orthorhombic copper germanate | r²SCAN+U+rVV10 | magnetic moment: 0.0 μB/atom
tetragonal La2PbH2 (I4/mmm, tetragonal) | r²SCAN | magnetic moment: 0.0 μB/atom
triclinic CuMn2(PO4)2 (P-1, triclinic) | r²SCAN+U | magnetic moment: 0.7 μB/atom
orthorhombic Sr3Fe2O7 (Cmcm, orthorhombic) | r²SCAN (remark: the magnetic order is undecided) | magnetic moment: 0.7 μB/atom
orthorhombic Ag2NiCl4 (Cmmm, orthorhombic) | HSE06 (remark: the magnetic order is undecided) | magnetic moment: 0.0 μB/atom
gamma-iron | r²SCAN | magnetic moment: 2.8 μB/atom [measured: Fe (fcc, Fm-3m): saturation moment per atom = 2.5 μB (film, metastable fcc, epitaxial, high-spin, lattice constant 3.65 A)]
tetragonal PdSeI (P42/mmc, tetragonal) | r²SCAN+rVV10 | magnetic moment: 0.0 μB/atom
cubic Ga4SbAs3 (P-43m, cubic) | r²SCAN+rVV10 | magnetic moment: 0.0 μB/atom